Task: estimate the r2SCAN ΔSCF result for an In atom (neighbours O at 2.13, 2.13, 2.20, 2.30 and 2.40 Å; H at 1.86 Å; nearest metal Ga at 2.93 Å; 1.86 Å from the defect) at an O vacancy with one H 2.8 Å away (charge -1; as H on metal; the missing O was bonded to 3 In; the metals nearest to the vacant site are In at 1.6 Å, In at 1.8 Å, In at 2.3 Å, In at 3.2 Å and Ga at 3.6 Å) in a-In–Ga–Zn–O with cation ratio In:Ga:Zn = 3:1:1 (remark: not checked against measurements; a learned potential made the glass; it may ionize in a larger cell; metals trap two of the electrons, and in HSE06 such forms are almost never as stable as charge +1; without the cell's charged background, about 0.2 eV higher per unit of positive charge).
Answer: ΔBE(In 3d) relative to the In mean in the defect-free film 0.11 eV

Task: estimate the HSE06 ΔSCF result for an added In atom (bonded to 4 O at 2.00 to 2.20 Å; 1.4 Å into the amorphous Al2O3 from the interface) at In on Al's site (charge 0; 1.4 Å into the amorphous Al2O3 from the interface) in a stack of amorphous Al₂O₃ film on amorphous InGaZnO₄ (remark: atoms' shifts narrowly missed their lab check; one small model of the interface; includes a wider rearrangement of the stack; atoms move off their sites; the band offset between the layers probably has the wrong sign).
Answer: ΔEB(In 3d) referenced to the average line position inside the a-InGaZnO₄ layer without the defect 0.54 eV